{"compound": "trigonal Se", "space_group": "P3_121", "system": "-2.25% equibiaxial strain in (10-10)", "experimental value": "unstrained Se (hexagonal, P3121): band gap 1.74 eV (300 K, direct)", "method": "HSE06+D3", "computed band gap [eV]": 2.08}
{"compound": "S5SeW2Zr", "space_group": "Cm", "system": "pressurized to 6 GPa", "method": "TPSS", "computed band gap [eV]": 0.00}
{"compound": "rock-salt MgSe", "space_group": "Fm-3m", "experimental value": "MgSe (zinc blende, F-43m): band gap 4.05 eV (300 K)", "method": "DFT (LDA)", "computed band gap [eV]": 1.71}
{"compound": "Ca4SeTe3", "space_group": "Cmmm", "method": "hybrid DFT (HSE06)", "computed band gap [eV]": 2.33}
{"compound": "CaIPSr", "space_group": "R3m", "system": "at the lattice parameters of SrCaAsI", "method": "LMBJ", "computed band gap [eV]": 2.44}
{"compound": "CN2NbZr2", "space_group": "Imm2", "system": "at the lattice parameters of HfZr2CN2", "method": "DFT (r2SCAN)", "computed band gap [eV]": 0.00}
{"compound": "MgZn5Te6", "space_group": "P3m1", "method": "GLLB-SC", "computed band gap [eV]": 2.05}
{"compound": "ordered Mg0.5Cd0.5GeAs2", "space_group": "I-4", "system": "pressurized to 1 GPa", "method": "DD-r2SCANH", "computed band gap [eV]": 1.20}
{"compound": "Pb2FeWO6", "space_group": "Fm-3m", "system": "on the lattice of Ba2FeWO6", "method": "DFT (r2SCAN)", "computed band gap [eV]": 0.00}
{"compound": "ScSeF", "space_group": "C2/m", "system": "+2.25% biaxial strain in the (001) plane", "method": "evGW@r2SCAN", "computed band gap [eV]": 4.21}
{"compound": "AgAu2InPd", "space_group": "P3m1", "system": "at the lattice parameters of CoAu2AgIn", "method": "PBEsol+SOC", "computed band gap [eV]": 0.00}
{"compound": "ordered Na0.75Li1.25Te", "space_group": "P-43m", "method": "DFT (PBEsol)", "computed band gap [eV]": 2.55}
{"compound": "Cd2S2Se2Sn", "space_group": "Fmm2", "method": "hybrid DFT (HSE06)", "computed band gap [eV]": 2.27}
{"compound": "AuLi5O2Te", "space_group": "P4/mmm", "method": "TASK", "computed band gap [eV]": 2.43}
{"compound": "LaAu2Zn2", "space_group": "I4/mmm", "method": "HISS+SOC", "computed band gap [eV]": 0.00}
{"compound": "HfMgPd2", "space_group": "Cmmm", "method": "LDA (VWN)", "computed band gap [eV]": 0.00}
{"compound": "CuPtScZn", "space_group": "I-4m2", "system": "at the lattice parameters of ScPtPdZn", "method": "WC", "computed band gap [eV]": 0.00}
{"compound": "In2Mg6Ru", "space_group": "P-62m", "method": "vdW-DF-cx", "computed band gap [eV]": 0.00}
{"compound": "AuTa4", "space_group": "Fmmm", "method": "BEEF-vdW", "computed band gap [eV]": 0.00}
{"compound": "Co4Al4SiGe3", "space_group": "I4mm", "method": "DFT (r2SCAN)", "computed band gap [eV]": 0.00}
{"compound": "AuKTe", "space_group": "F-43m", "method": "HSEsol", "computed band gap [eV]": 0.00}
{"compound": "Br5CaClMn", "space_group": "P1", "method": "GW (G0W0@r2SCAN)", "computed band gap [eV]": 2.28}
{"compound": "Ba2BiO6Sc", "space_group": "R-3", "system": "+2% biaxial strain parallel to (0001), zero out-of-plane strain", "method": "WC", "computed band gap [eV]": 1.71}
{"compound": "AgP2", "space_group": "P2_1/c", "system": "-1% equibiaxial strain in (100)", "method": "MS2", "computed band gap [eV]": 0.74}